DFT results

r²SCAN gives BaHfAg4 in Pmma (remark: the magnetic order is undecided) a maximum on-site magnetic moment of 0.08 Bohr magnetons, a magnetization of 0.02 T and an absolute spin polarisation at the Fermi level of 1 %.

r²SCAN predicts that Fe$_2$Co$_2$B in #38 (remark: the magnetic order is undecided) has a maximum on-site magnetic moment of 3.09 Bohr magnetons, a magnetization of 2.02 T, an absolute spin polarisation at the Fermi level of 28 % and an energetic preference for ferromagnetism over the lowest-lying alternative ordering of 1 meV per magnetic atom. As measured, Fe2Co2B (amorphous) has a saturation magnetisation of 1.499 T.

r²SCAN+U+rVV10 predicts that CrWF$_7$ in #2 (remark: the magnetic order is undecided) has a maximum on-site magnetic moment of 2.40 Bohr magnetons, a magnetization of 0.00 T and an energetic preference for ferromagnetism over the lowest-lying alternative ordering of -3 meV per magnetic atom.

r²SCAN gives LaFe2Ga6 in P4/mmm a maximum on-site magnetic moment of 2.18 Bohr magnetons, a magnetization of 0.00 T, an absolute spin polarisation at the Fermi level of 0.00 % and an energetic preference for ferromagnetism over the lowest-lying alternative ordering of -67.4 meV per magnetic atom.

r²SCAN+U gives MnFeF$_5$ in #15 a maximum on-site magnetic moment of 4.14 Bohr magnetons and an energetic preference for ferromagnetism over the lowest-lying alternative ordering of -86 meV per magnetic atom.

r²SCAN predicts that Ti$_5$Fe$_2$GeC$_5$ in #123 has a maximum on-site magnetic moment of 2.13 Bohr magnetons, a magnetization of 0.00 T, an absolute spin polarisation at the Fermi level of 0.00 % and an energetic preference for ferromagnetism over the lowest-lying alternative ordering of -94.5 meV per magnetic atom.

r²SCAN+rVV10 gives Mg2Fe5Cu2CdAl6 in P4/mmm a maximum on-site magnetic moment of 2.13 Bohr magnetons, a magnetization of 0.00 T, an absolute spin polarisation at the Fermi level of 0.00 % and an energetic preference for ferromagnetism over the lowest-lying alternative ordering of -75 meV per magnetic atom.

r²SCAN+U gives FeAlRh2O6 in R3 a maximum on-site magnetic moment of 3.93 Bohr magnetons.